DFT results

(001) face of silicon (2×1 structure, rest of the surface covered with H), band of the symmetric Si-H stretch of SiH3 bonded to Si (one mode per cell) at the reacting site after the step Si2H6(g) → Si2H5* + H* (at the two atoms of one dimer (bare Si and bare Si)), slab model with a cell area of 2.4 nm² by rev-vdW-DF2 (remark: the product may have lower forms) → mean length of the stretching bonds 1.497 Å
hydroxylated α-cristobalite SiO2(101) (single silanols, 4.9 OH/nm²), band of the C-C stretch of CH bonded to two C and Ru (mixed with the bend of CH bonded to two C and Ru; the higher in wavenumber of 2 such; one mode per cell) at the reacting site after the step O-H* + Ru(EtCp)(dmpd) → O-Ru(EtCp)* + Hdmpd (dmpd = 2,4-dimethylpentadienyl), slab model with a cell area of 1.6 nm² by DFT (PBEsol) (remark: the product may have lower forms) → mean length of the stretching bonds 1.441 Å